With Boltzmann equation in the hybrid HSE06, we obtain for Gd3InO6 (R-3) (remark: without scattering by spins) a ratio of κL along the most conductive direction to that along the least conductive at room temperature (Boltzmann transport, HSE06) of 1.12, a HSE06 lattice thermal conductivity along the least conductive direction at room temperature of 9.40 W m⁻¹ K⁻¹ and an average lattice thermal conductivity at room temperature from the Boltzmann transport equation (HSE06) of 10.19 W m⁻¹ K⁻¹.
With Boltzmann equation in the hybrid HSE06, we obtain for MgVO3 (Cmcm) (remark: without scattering by spins) a ratio of κL along the most conductive direction to that along the least conductive at room temperature (Boltzmann transport, HSE06) of 1.31, a HSE06 lattice thermal conductivity along the least conductive direction at room temperature of 12.8 W m⁻¹ K⁻¹ and an average lattice thermal conductivity at room temperature from the Boltzmann transport equation (HSE06) of 15.21 W m⁻¹ K⁻¹.
Calculations on Ni2V4O9 (Cc) with Boltzmann equation in the hybrid HSE06 (remark: without scattering by spins) yield a ratio of κL along the most conductive direction to that along the least conductive at room temperature (Boltzmann transport, HSE06) of 1.34, a min. principal κL (300 K, BTE, HSE06) of 7.20 W m⁻¹ K⁻¹ and a HSE06 lattice thermal conductivity κ_lat at room temperature, averaged over x, y and z of 8.5 W m⁻¹ K⁻¹.
Calculations on LiMnVO4 (Cmcm) with Boltzmann equation in the hybrid HSE06 (remark: without scattering by spins) yield a ratio of κL along the most conductive direction to that along the least conductive at room temperature (Boltzmann transport, HSE06) of 1.25, a min. principal κL (300 K, BTE, HSE06) of 4.50 W m⁻¹ K⁻¹, an average lattice thermal conductivity at room temperature from the Boltzmann transport equation (HSE06) of 5.00 W m⁻¹ K⁻¹ and a κl,avg (HSE06, T = 300 K, grain size 50 nm) of 3.4 W m⁻¹ K⁻¹.
Calculations on Tm2PtN2 (I4/mmm) with Boltzmann equation in the hybrid HSE06 (remark: without scattering by electrons; metallic, and in good metals electrons carry most of the heat; the lattice part leaves out scattering by electrons, so may be too high) yield a ratio of κL along the most conductive direction to that along the least conductive at room temperature (Boltzmann transport, HSE06) of 1.13, a min. principal κL (300 K, BTE, HSE06) of 12.69 W m⁻¹ K⁻¹ and a HSE06 lattice thermal conductivity κ_lat at room temperature, averaged over x, y and z of 13.8 W m⁻¹ K⁻¹.
With Boltzmann equation in the hybrid HSE06, we obtain for B20 RuGe (P213) a ratio of κL along the most conductive direction to that along the least conductive at room temperature (Boltzmann transport, HSE06) of 1.00, a min. principal κL (300 K, BTE, HSE06) of 11.69 W m⁻¹ K⁻¹, a mean fractional phonon linewidth ⟨Γ/ω⟩ at room temperature from HSE06 of 0.5 % and an average lattice thermal conductivity at room temperature from the Boltzmann transport equation (HSE06) of 11.69 W m⁻¹ K⁻¹.
With Boltzmann equation in the hybrid HSE06, we obtain for tetravanadium heptoxide (P-1) (remark: without scattering by spins) a ratio of κL along the most conductive direction to that along the least conductive at room temperature (Boltzmann transport, HSE06) of 1.34, a min. principal κL (300 K, BTE, HSE06) of 10.34 W m⁻¹ K⁻¹ and a HSE06 lattice thermal conductivity κ_lat at room temperature, averaged over x, y and z of 12.1 W m⁻¹ K⁻¹.
Calculations on InAsTe3 (P21/m) with Boltzmann equation in the hybrid HSE06+D3 (remark: without scattering by electrons, k-mesh untested) yield a ratio of κL along the most conductive direction to that along the least conductive at room temperature (Boltzmann transport, HSE06) of 2.65, a min. principal κL (300 K, BTE, HSE06) of 0.78 W m⁻¹ K⁻¹, an average lattice thermal conductivity at room temperature from the Boltzmann transport equation (HSE06) of 1.49 W m⁻¹ K⁻¹ and a κl,avg (HSE06, T = 300 K, grain size 20 nm) of 0.833 W m⁻¹ K⁻¹.
Calculations on GdMoO4Cl (C2/m) with Boltzmann equation in the hybrid HSE06 (remark: without scattering by spins) yield a ratio of κL along the most conductive direction to that along the least conductive at room temperature (Boltzmann transport, HSE06) of 1.27, a min. principal κL (300 K, BTE, HSE06) of 1.74 W m⁻¹ K⁻¹ and an average lattice thermal conductivity at room temperature from the Boltzmann transport equation (HSE06) of 1.90 W m⁻¹ K⁻¹.
Calculations on grattarolaite (Fe3O3(PO4)) (R3m) with Boltzmann equation in the hybrid HSE06 (remark: without scattering by spins) yield a ratio of κL along the most conductive direction to that along the least conductive at room temperature (Boltzmann transport, HSE06) of 1.00, a min. principal κL (300 K, BTE, HSE06) of 5.21 W m⁻¹ K⁻¹ and a HSE06 lattice thermal conductivity κ_lat at room temperature, averaged over x, y and z of 5.2 W m⁻¹ K⁻¹.
Calculations on SrCuF4 (I4/mcm) with Boltzmann equation in the hybrid HSE06 (remark: without scattering by spins) yield a ratio of κL along the most conductive direction to that along the least conductive at room temperature (Boltzmann transport, HSE06) of 1.04, a min. principal κL (300 K, BTE, HSE06) of 3.49 W m⁻¹ K⁻¹ and a HSE06 lattice thermal conductivity κ_lat at room temperature, averaged over x, y and z of 3.54 W m⁻¹ K⁻¹.
With Boltzmann equation in the hybrid HSE06+D3, we obtain for InGeTe (R-3m) (remark: without scattering by electrons, k-mesh untested) a ratio of κL along the most conductive direction to that along the least conductive at room temperature (Boltzmann transport, HSE06) of 4.12, a min. principal κL (300 K, BTE, HSE06) of 3.15 W m⁻¹ K⁻¹ and a HSE06 lattice thermal conductivity κ_lat at room temperature, averaged over x, y and z of 9.7 W m⁻¹ K⁻¹.
Calculations on SnVO4 (Cmmm) with Boltzmann equation in the hybrid HSE06 (remark: without scattering by spins) yield a ratio of κL along the most conductive direction to that along the least conductive at room temperature (Boltzmann transport, HSE06) of 1.86, a min. principal κL (300 K, BTE, HSE06) of 12.94 W m⁻¹ K⁻¹ and a HSE06 lattice thermal conductivity κ_lat at room temperature, averaged over x, y and z of 18.46 W m⁻¹ K⁻¹.
With Boltzmann equation in the hybrid HSE06, we obtain for CaNiSi2O6 (C2/c) (remark: without scattering by spins) a ratio of κL along the most conductive direction to that along the least conductive at room temperature (Boltzmann transport, HSE06) of 1.83, a HSE06 lattice thermal conductivity along the least conductive direction at room temperature of 5.36 W m⁻¹ K⁻¹ and an average lattice thermal conductivity at room temperature from the Boltzmann transport equation (HSE06) of 7.01 W m⁻¹ K⁻¹.
With Boltzmann equation in the hybrid HSE06, we obtain for BaNi2F6 (P-31m) (remark: without scattering by spins) a ratio of κL along the most conductive direction to that along the least conductive at room temperature (Boltzmann transport, HSE06) of 1.25, a min. principal κL (300 K, BTE, HSE06) of 2.72 W m⁻¹ K⁻¹, an average lattice thermal conductivity at room temperature from the Boltzmann transport equation (HSE06) of 3.17 W m⁻¹ K⁻¹ and a κl,avg (HSE06, T = 300 K, grain size 50 nm) of 2.2 W m⁻¹ K⁻¹.
Calculations on Y5CuTe4 (I4/m) with Boltzmann equation in the hybrid HSE06 (remark: without scattering by electrons; metallic, and in good metals electrons carry most of the heat; the lattice part leaves out scattering by electrons, so may be too high) yield a ratio of κL along the most conductive direction to that along the least conductive at room temperature (Boltzmann transport, HSE06) of 1.72, a HSE06 lattice thermal conductivity along the least conductive direction at room temperature of 5.76 W m⁻¹ K⁻¹ and an average lattice thermal conductivity at room temperature from the Boltzmann transport equation (HSE06) of 7.15 W m⁻¹ K⁻¹.
With Boltzmann equation in the hybrid HSE06, we obtain for Mg3SeS2 (Cc) a ratio of κL along the most conductive direction to that along the least conductive at room temperature (Boltzmann transport, HSE06) of 1.22, a min. principal κL (300 K, BTE, HSE06) of 11.67 W m⁻¹ K⁻¹, a phonon ⟨Γ/ω⟩ at room temperature (HSE06, BTE) of 0.72 %, an average lattice thermal conductivity at room temperature from the Boltzmann transport equation (HSE06) of 12.97 W m⁻¹ K⁻¹ and a κl,avg (HSE06, T = 300 K, grain size 20 nm) of 3.57 W m⁻¹ K⁻¹.
Calculations on HfMoN2 (Pnma) with Boltzmann equation in the hybrid HSE06 (remark: without scattering by electrons; metallic, and in good metals electrons carry most of the heat; the lattice part leaves out scattering by electrons, so may be too high) yield a ratio of κL along the most conductive direction to that along the least conductive at room temperature (Boltzmann transport, HSE06) of 2.29, a min. principal κL (300 K, BTE, HSE06) of 11.15 W m⁻¹ K⁻¹, an average lattice thermal conductivity at room temperature from the Boltzmann transport equation (HSE06) of 16.22 W m⁻¹ K⁻¹ and a κl,avg (HSE06, T = 300 K, grain size 20 nm) of 5.29 W m⁻¹ K⁻¹.
With Boltzmann equation in the hybrid HSE06, we obtain for GaAlSb2 (P-4m2) a ratio of κL along the most conductive direction to that along the least conductive at room temperature (Boltzmann transport, HSE06) of 1.10, a min. principal κL (300 K, BTE, HSE06) of 42.69 W m⁻¹ K⁻¹, a mean fractional phonon linewidth ⟨Γ/ω⟩ at room temperature from HSE06 of 0.4 % and an average lattice thermal conductivity at room temperature from the Boltzmann transport equation (HSE06) of 45.62 W m⁻¹ K⁻¹.